Compound, Case, Theory, Remark, Result
"InGaZnO4 (amorphous, bare surface)", "surface O atom (bonded to 2 Zn, and to Cl of the adsorbate; 0.9 Å below the adsorbate-free surface's top heavy atom) beside reacted Cl2 (split into Cl (on Zn) and Cl (on O and Zn)), adsorption density 0.86 nm⁻²", r2SCAN+rVV10, "one small patch, and a learned potential made the glass; other products may be lower", shortest O-Zn bond distance 1.99 Å; longest O–Zn bond length 2.01 Å; r(O_surf–Cl_ads) 1.69 Å
a-SiO2 with an OH site density of 4.1 sites/nm², "reaction O-H* + Hf(NMe2)4 → O-Hf(NMe2)3* + HNMe2 (Hf(NMe2)4 = tetrakis(dimethylamido)hafnium) at a full inhibitor layer of 1,2,4-triazole (bound by triazole + OH* → C2H2N3* + H2O; 3.4 per nm²), less one molecule per cell,, in-plane cell area 1.45 nm²", optB88-vdW//r2SCAN+rVV10, not checked against measurements; one patch of a glass that a learned potential made; the slab has a lower form, E(adsorbed products) − E(separated reactants) -1.80 eV; reaction energy from the separated reactants to the separated products -1.37 eV